When cubic Ba2TiSnO6 [Fm-3m] (under an applied pressure of 9 GPa) is calculated with DFT (LDA), the volume is 12.3 A^3/atom.
When a sheet of GeSb2Se2Te2 (+1% uniaxial strain in its plane, at right angles to a shortest lattice vector) is calculated with DFT (LDA) (remark: doubtful), the electron affinity is 4.10 eV.
We ran PET-OMat-S (machine-learned potential) on rhombohedral RuBi2FeO6 [R3] and found that its volume is 13.2 A^3/atom.
When MoW2O9 [Cmmm] is calculated with PBE0, the computed band gap is 1.98 eV.
When hexagonal MoZrN2 [P-6m2] is calculated with DFT-PBE, the mean magnitude of the group velocity on the Fermi surface is 2.576 10⁵ m/s, the VRH shear modulus G is 129.8 GPa, the Young's modulus (Voigt–Reuss–Hill average) is 337.3 GPa, the single-crystal elastic constant C11 is 461.9 GPa, the single-crystal elastic constant C12 is 176.1 GPa and the single-crystal elastic constant C13 is 208.9 GPa.
We ran DFT-PBE on SrCaFe2O6 [P4/mmm] and found that its volume is 11.1 A^3/atom.
When tetragonal LaNbO4 [P-4m2] is calculated with rSCAN (remark: doubtful: it includes the strain energy of another functional's geometry), the heat of formation is -3.06 eV atom⁻¹.
We ran HSEsol on rhombohedral Li8HfO6 [R-3] ((0001) biaxial strain, ε = +1.5%) and found that its computed band gap is 7.05 eV.
We ran rev-vdW-DF2 on orthorhombic SnSi2C3 [Imm2] and found that its cell parameter a is 2.810 Å, its lattice constant b is 3.135 Å, its unit-cell edge length c is 19.45 Å, its calculated density is 4.088 g/cm³ and its average nearest-neighbour interatomic distance is 1.836 Å.
When Ti5TaAl2C4 [P3m1] (+2.4% biaxial strain in the (0001) plane) is calculated with DFT-PBE, the mean density of states in a window of roughly ±0.4 eV centred on EF is 0.322 states/eV per atom.
We ran PET-OMat-S (machine-learned potential) on NbSi5C3Ge3 [P3m1] and found that its heat of formation is 0.17 eV atom⁻¹.
We ran GLLB-SC on rhombohedral LiInPI [R3m] and found that its CBM effective mass is 0.42 m0.
When cubic SrMgPt6O8 [Pm-3] is calculated with DFT-PBE, the calculated density is 11.74 g/cm³, the average nearest-neighbour interatomic distance is 2.129 Å, the cell parameter a is 5.844 Å and the avg. NN distance at the Sr site (8 neighbors) is 2.702 Å.
Experiment gives Fe0.6Ni0.4 (alloy, Fm-3m) an ordered moment of 2.44 μB (polycrystal, for Fe, 298 K, disordered, neutron scattering). We ran DFT-r2SCAN on monoclinic Fe3Ni2 [C2/m] and found that its mean density of states in a window of roughly ±0.2 eV centred on EF is 0.821 states/eV per atom, its spin polarization near EF is -66.51 % and its maximum atom-resolved spin moment is 2.885 Bohr magnetons.
When ZrO2 (monoclinic, P21/c) is measured, the formation enthalpy is -1094.3 kJ/mol (298 K). We ran DFT-r2SCAN on monoclinic ZrO2 [C2/m] and found that its heat of formation is -3.71 eV atom⁻¹.
When triclinic TaNbP2 [P1] is calculated with DFT-PBEsol, the heat of formation is -1.06 eV atom⁻¹.